Simulation summary

Calculations on In2Al5GaTe3SeS4 (Cm) with r2SCAN+D4 (remark: doubtful: it includes the strain energy of another functional's geometry) yield an excess enthalpy over a mechanical mixture of Cm In2Al5GaTe4S4 and Cm In2Al5GaSe4S4 of 5.060 meV per atom.